Simulation summary

* Li4ThSe4 (C2/m, monoclinic): r²SCAN shifted to the HSE06 gap principal refractive index at 589 nm (axis inclined 47° to c) 2.34, index of refraction at 589 nm along a principal axis tilted 11° from a 2.35, n (E ∥ b, λ = 589 nm) 2.41
* Mn2(CO3)3 (manganese(III) carbonate) (P1, triclinic): r²SCAN+U shifted to the HSE06 gap principal refractive index at 589 nm (axis inclined 62° to c) 1.76, index of refraction at 589 nm along a principal axis tilted 17° from a 1.93, refractive index at 589 nm in a direction 35° from the b axis 2.12